DFT results

Compound  Space group  Case  experiment  Functional  Remark  Result
TiTaCo4Pt2  Pmm2, No. 25  neutral antisite Pt on the Ta sublattice, 32-atom supercell, referenced to the pure elements  -  r²SCAN+rVV10  doubtful  defect formation energy 1.85 eV
Hf3O  R-3c, No. 167  -  -  MS-PBEl  -  density of states within about 0.4 eV of the Fermi level 0.428 states/eV per atom
enargite-type Cu3SbS4  -  Na substitutional on Sb, substituted fraction x = 1/4  -  optB88-vdW  -  density of states within about 0.4 eV of the Fermi level 0.514 states/eV per atom
Th2S3-type Ti2O3  Pnma  -  Ti2O3 (corundum, R-3c): band gap = 0.1 eV (approximate, low-temperature insulating phase)  HSE06 hybrid DFT  -  computed widest gap near the Fermi level 1.832 eV; computed gap between filled and empty levels 0.958 eV